PBE0-D3(BJ) gives gaseous BiH2(NEtMe) a shortest Bi-H distance, centre to ligand of 1.788 angstrom, a d_max(Bi-H), center to ligand of 1.810 angstrom, a coordination bond length Bi-N, central atom to ligand of 2.153 angstrom, an IAO atomic charge at the Bi centre of 0.57 e and a Q_Bader of the central Bi of 1.06 e. CCSD(T)//ωB97X-D3(BJ) gives the gas-phase electron-impact dissociative ionization CH3CHF + e⁻ → CH3⁺ + CHF + 2e⁻ (parent molecule: 1-fluoroethyl radical) (remark: not checked against measurements) a reaction threshold energy from thermochemistry at 0 K of 13.50 eV. DFT (PBEsol) predicts that the band of the skeletal bend at Mo bonded to five C and O (mixed with the skeletal bend at C bonded to Mo and O; skeletal bend at O bonded to C and Hf; the 2nd highest in wavenumber of 3 such; 2 modes per cell) at the reacting site after the step Mo(CO)6 → Mo(CO)5* + CO on hydroxylated (-111)-oriented monoclinic HfO2 surface with 2.3 × 10¹⁴ terminal and 2.3 × 10¹⁴ bridging OH per cm² (cell area 1.3 nm²) (remark: such values missed their lab check in r2SCAN+rVV10; the product may have lower forms) has an intensity-weighted centroid of the harmonic frequencies of 601 cm⁻¹. HSE06 on r2SCAN geometries predicts that Ge-site Cu impurity at the 30-degree Shockley partial dislocation in cubic Ge (Fd-3m, cubic) (Burgers vector 1/6⟨112⟩, line along ⟨110⟩, glide plane (111), core structure: glide set, with its core atoms paired along the line, one defect per 16.1 Å of line) (remark: not checked against measurements; an electronic state is unsure) has a most stable charge state at the dislocation core with the Fermi level at mid-gap of -1 e, an equilibrium charge state q in the bulk for EF = E_VBM + Eg/2 of -2 e, a Fermi level above the bulk VBM at which the defect in the bulk changes between charge states +1 and 0 of 0.02 eV, a Fermi level above the bulk VBM at which the defect in the bulk changes between charge states 0 and -1 of 0.10 eV, a Fermi level above the bulk VBM at which the defect in the bulk changes between charge states -1 and -2 of 0.36 eV and a Fermi level above the bulk VBM at which the defect in the bulk changes between charge states -2 and -3 of 0.55 eV. r2SCAN+rVV10 gives single sodium adatom on an unsupported perfect monolayer of h-BN (remark: not checked against measurements) a penetration barrier through the sheet from the landing site of 9.31 eV. hybrid DFT (HSE06) predicts that a vacancy of Si in Si2N2O (Cmc21) (net spin 0 μB at charge -2 and 1 μB at charge -3, in a metastable form at charge -2) (remark: a lower electronic state was found; other motions may carry the capture; the carrier changes its orbital on the way; one vibration describes it poorly; such barriers missed their lab check, and real ones can be far lower) has a Marcus-theory energy barrier to hole capture, initial charge -3 of 0.05 eV. ωB97M-V/SMD//B3LYP-D4 with no outer waters predicts that the ligand exchange reaction [In(H2O)6]³⁺ + C4H4NO2⁻ → [In(C4H4NO2)(H2O)5]²⁺ + H2O in water (ligand, in any protonation state: succinimidate) (remark: this method missed its lab check; the method's mean absolute error on like measurements is 8.1 log units) has a log10 of the association constant at 25 °C of 15.6 and a standard reaction free energy ΔG° at 25 °C of -89.3 kJ/mol. transition-state theory on ωB97M-V//r2SCAN+rVV10 predicts that the reaction O-H* + HfCl4 → O-HfCl3* + HCl at a full inhibitor layer of bis(dimethylamino)dimethylsilane (bound by SiMe2(NMe2)2 + H* → SiC4H12N* + C2H7N; 3.1 per nm²) on a-Ta2O5 (4.7 OH/nm²) (cell footprint 1.27 nm², gas pressure set to 10 Pa) (remark: not checked against measurements; an unconfirmed saddle; one patch of a glass that a learned potential made; the separated products may be too high; the slab has a lower form; with estimated vibrations) has a log10(net TOF / s⁻¹) at 150 °C, without competing reactions of -8.2, a log10(net TOF / s⁻¹) at 250 °C, without competing reactions of -7.0 and a log10(net TOF / s⁻¹) at 350 °C, without competing reactions of -6.1. scalar-relativistic PBE0 predicts that an isolated In⁰–W⁰ atom pair (lowest electronic state found, classical scattering, repulsive part of the potential, vs. center-of-mass energy) (remark: not checked against measurements) has a σMT(E = 100 eV) of 5.51 Å², a σMT(E = 300 eV) of 3.53 Å², a σMT(E = 1000 eV) of 2.04 Å² and a σMT(E = 3000 eV) of 1.15 Å². r2SCAN+rVV10 gives (cyclopentadienyl)tris(dimethylamido)hafnium adsorbed on a full inhibitor layer of benzenethiol (bound by PhSH + NH2* → C6H5S* + NH3; 3.4 per nm²) on amorphous Si3N4 with 4.3 NH2 and 4.3 NH per nm² (1.16 nm² cell) (remark: not checked against measurements; one patch of a glass that a learned potential made; the slab has a lower form) an energy change on adsorption of the intact molecule (negative if bound) of -0.73 eV. harmonic transition-state theory on rev-vdW-DF2 gives cyclo[CH2CH2CH2CHCH]* → cyclo[CH2CH2CHCHCH]* + H* on Ru(10-11) (remark: this method missed its lab check on barriers) a log10(kf/s⁻¹) at 200 °C of 12.7, a log10(kf/s⁻¹) at 300 °C of 12.7, a log10(kf/s⁻¹) at 400 °C of 12.7, a log10 kb (s⁻¹ per site, unit coverages) at 300 °C of 7.6 and a reactive sticking coefficient at 300 °C (log10) of 0.0. B2GP-PLYP-D3(BJ)//ωB97X-D3(BJ) gives the H⁻ + HfHCl2⁺ ion-pair channel of gas-phase HfH2Cl2 under electron impact (remark: not checked against measurements) a reaction threshold energy from thermochemistry at 0 K of 10.28 eV. rev-vdW-DF2 predicts that an ordered monolayer of the carboxylic acid C3H6O2 (R-COOH → RCOO* + ½ H2, R = ethyl) on bare Mo(110) (4.77 molecules per nm², 1 per cell) (remark: not checked against measurements; a carboxylate has bent over, and binds through its carbon too) has an average reaction energy per adsorbate (uncoated surface and gas as reference, negative = favourable) of -2.39 eV and an areal reaction energy ΔE/A (uncoated surface and gas as reference, ΔE < 0 favorable) of -11.4 eV/nm². HSE06 on r2SCAN geometries predicts that a Ga atom (bonded to 5 O; 3.42 Å from the defect) at an O vacancy holding two H (charge +2; as one H on metal and a hydroxyl; the missing O was bonded to 1 In and 2 Ga; nearest metals In at 2.0 Å, Ga at 2.2 Å, Ga at 2.2 Å, Ga at 3.2 Å and In at 3.3 Å) in amorphous In-Ga mixed oxide with a molar In-to-Ga ratio of 1:1 (remark: such values missed their lab check; a learned potential made the glass; the structure isn't a minimum in HSE06) has a C_Q(⁷¹Ga) of -15.6 MHz. DFT (r2SCAN) gives Si:Sb (Fd-3m, [Sb] = 3.9×10²⁰ cm⁻³, 0.781% of Si sites) (without spin-orbit coupling, periodic arrangement of neutral dopant atoms, undoped bulk r2SCAN cell dimensions) (remark: the same calculation in HSE06 missed its lab check) an εF − εv of 0.927 eV, an electron optical effective mass of 0.338 mₑ and an ωp (unscreened) of 1.26 eV. ωB97M-V/SMD//B3LYP-D4 with no outer waters gives the [Zn(C6H4O2)2]²⁻ anion in water (distorted tetrahedral, singlet, ligand bound by 4 phenolic O; ligand, in any protonation state: catecholate) a Wiberg bond order from Zn to the ligand's phenolic O of 0.17. DFT (r2SCAN) gives a Zn atom (bonded to 4 O; 3.60 Å from the defect) (the lower in shift of 2 such) at an O vacancy (charge +2; the missing O was bonded to 2 In and 1 Zn; nearest metals In at 2.2 Å, In at 2.5 Å, Zn at 2.7 Å, Ga at 3.4 Å and Ga at 3.5 Å) in amorphous mixed oxide of indium, gallium and zinc in the atomic proportions 1:3:2 (remark: not checked against measurements; a learned potential made the glass; includes a lasting rearrangement of the glass; without the cell's charged background, about 0.2 eV higher per unit of positive charge; with the core hole its sign may differ) a Zn 1s XPS binding energy shift (initial-state approximation) referenced to the mean of all Zn sites in the defect-free film of -0.07 eV and a Zn 1s binding energy shift without final-state effects, relative to the same atom in the absence of the defect of -0.07 eV. r2SCAN ΔSCF on r2SCAN+rVV10 geometries gives a C atom (in C7H11HfO2; bonded to 3 H and O) of the adsorbed product of the step O-Hf(MeCp)2(OMe)* + H2O → O-Hf(MeCp)(OH)(OMe)* + MeCpH (earlier: Hf(MeCp)2Me(OMe) binds at O-H and loses Me as CH4) on α-cristobalite SiO2(101) with 4.9 single silanols per nm² (coverage 0.61 per nm²) (remark: its lab check passed, but had no case like this; the product may have lower forms) an EB(C 1s) (adsorbate-free surface E_vac = 0, calibrated to one experimental line) of 292.01 eV. DFT (LDA) gives tetragonal ZrO2:Si (P42/nmc, Si at 9.38% of cations) (no applied stress, one SQS realization with cell contents Zr29Si3O64) (remark: not checked against measurements; the cell is held, and may deform if free) an ε∞ (mean) of 5.39. LAK on r2SCAN geometries predicts that GaAs:Be (F-43m, N_Be = 3.4×10²⁰ cm⁻³, 1.56% of Ga sites) (without spin-orbit coupling, periodic arrangement of neutral dopant atoms, undoped bulk r2SCAN cell dimensions) (remark: not checked against measurements) has an EV − EF of 0.140 eV and a conduction band edge energy measured from the Fermi level of 1.558 eV. optB86b-vdW gives a SnS2 bilayer with antiparallel layers shifting laterally from AbC AcB to AbC BaC stacking order (vertical pressure Pz = 2 GPa, site labels in bottom-up order, uppercase anions) (remark: the same calculation in r2SCAN+rVV10 missed its lab check; sensitive to the choice of valence shells) a shear DW width (FK model) of 2.43 nm. r2SCAN+rVV10 predicts that wurtzite Al0.67Sc0.33N with Lu on 4.17% of the cation sites (stress-free, one quasi-random Al30Sc16Lu2N48 cell) (remark: this method missed its lab check) has an electronic dielectric constant in the basal plane of 5.07 and an out-of-plane optical dielectric constant (parallel to c) of 5.31. r2SCAN+rVV10 gives the reaction Si-O + HF → Si-F + H-O of one molecule with one Si-O bond in P-doped silica glass (PSG, atomic P/Si = 1/8, Si32P4O74 supercell) (single 1.63 Å bond picked for low TS energy, attacked Si 4-fold coordinated by O, leaving O 2-fold coordinated by Si, bond angle at that O 127°) (remark: this method missed its lab check on reaction energies; the glass is a bond-switching model) a reaction energy ΔE referenced to the isolated molecule and the bare glass, negative if favorable of -0.52 eV. HSE06 on r2SCAN geometries predicts that 4H-SiC (P63mc) doped with 7.6×10²⁰ cm⁻³ P (1.56% of the C sublattice) (r2SCAN cell dimensions of the dopant-free crystal, periodic neutral dopants, h site 4-fold coordinated by Si, local point group 3m, spin-orbit effects excluded) (remark: this method missed its lab check; another form is close in energy, and other methods may prefer it) has a Drude effective mass in the c direction of the dopant-free host with the same number of electrons in rigid bands of 0.559 mₑ and a Drude effective mass transverse to the c axis of the dopant-free host with the same number of electrons in rigid bands of 0.364 mₑ. DFT (r2SCAN) gives a pair made of Ge on a lattice site and the Si self-interstitial (Ge_Si–Si_i) in diamond cubic Si (Fd-3m, cubic) (orthorhombic C_2v center, charge q = +2) an average distance between the defect Si atom and 4 neighboring Si atoms (64-site supercell, single k-point) of 2.457 angstrom and a total magnetic moment (spin contribution) of 0 Bohr magnetons. r2SCAN+rVV10//rev-vdW-DF2 predicts that the dissociation of adsorbed CH3CH into adsorbed CH3C and H on the Al/Sc-terminated Al3Sc(111) surface (remark: not checked against measurements) has a reaction energy with each species adsorbed separately of 0.60 eV. transition-state theory with Eckart tunneling on CCSD(T)//ωB97X-D3(BJ) gives the gas-phase ligand-exchange reaction SiBr4 + Si2H6 → SiHBr3 + SiH3SiH2Br (remark: not checked against measurements; its basis overbinds saddles with such heavy atoms, so the barrier is probably too low) a log₁₀[k∞(100 °C)/(cm³ molec⁻¹ s⁻¹)] of -39.3, a log₁₀[k∞(200 °C)/(cm³ molec⁻¹ s⁻¹)] of -34.0, a log₁₀[k∞(300 °C)/(cm³ molec⁻¹ s⁻¹)] of -30.5 and a log₁₀[k∞(400 °C)/(cm³ molec⁻¹ s⁻¹)] of -28.1. DFT (r2SCAN) gives an O atom (bonded to 2 In and 1 Ga; 3.66 Å from the defect) at an O vacancy holding two H (charge +2; as one H on metal and a hydroxyl; the missing O was bonded to 2 Ga and 1 Zn; nearest metals Ga at 1.9 Å, Ga at 1.9 Å, Zn at 2.6 Å, In at 3.6 Å and Ga at 3.8 Å) in amorphous InGaZnO4 of low density (5.24 g/cm³) (remark: not checked against measurements; a learned potential made the glass; without the cell's charged background, about 0.2 eV higher per unit of positive charge; with the core hole its sign may differ) an O 1s XPS binding energy shift (initial-state approximation) referenced to the mean of all O sites in the defect-free film of -0.10 eV and an O 1s binding energy shift without final-state effects, relative to the same atom in the absence of the defect of -0.08 eV. hybrid DFT (HSE06) predicts that w-AlN:Dy with Dy at 33.3% of cation sites (fully relaxed, single Al32Dy16N48 SQS, single domain) (remark: the same calculation in r2SCAN+rVV10 missed its lab check) has a d33 of 15.6 pm/V, a d31 of -6.9 pm/V, a d15 of -5.2 pm/V and a clamped-film piezoelectric coefficient d33,f along c of 8.46 pm/V. transition-state theory on ωB97M-V//r2SCAN+rVV10 gives the reaction Si(nPr)(OMe)3 → Si(nPr)(OMe)2* + OMe* (Si(nPr)(OMe)3 = trimethoxy(propyl)silane) on amorphous MoO3 with 4.1 OH per nm² (a model of molybdenum's native oxide) (1.46 nm² cell, gas at 10 Pa) (remark: r2SCAN+rVV10 missed its lab check on sticking probabilities; from a constrained structure, not a true saddle; one patch of a glass that a learned potential made; with estimated vibrations) an Arrhenius activation energy referenced to the adsorbed state at 250 °C of 0.85 eV, a log10(k/s⁻¹) from the adsorbed state at 250 °C of 3.7, a log10 of the rate constant of the reverse reaction in s⁻¹ at 250 °C of 2.5 and a log10 of the forward rate per site in s⁻¹ at 250 °C, ignoring the reverse reaction of -2.6. B3LYP-D4/C-PCM with no outer waters gives the aqueous species TaF2(OH)4⁻ (octahedrally coordinated, singlet spin state) a highest harmonic frequency of 3833 cm⁻¹. rev-vdW-DF2 gives acetylacetonate adsorbates on copper (111) (1.41 nm² cell, acac: acetylacetonate) a work function at a coverage of 0.7 per nm² of 4.09 eV, a Bader net charge per adsorbed species (mean) at 0.7/nm² of -0.70 e, a work function at a coverage of 1.4 per nm² of 3.68 eV, a Bader net charge per adsorbed species (mean) at 1.4/nm² of -0.71 e, a work function at a coverage of 2.1 per nm² of 3.52 eV and a Bader net charge per adsorbed species (mean) at 2.1/nm² of -0.71 e.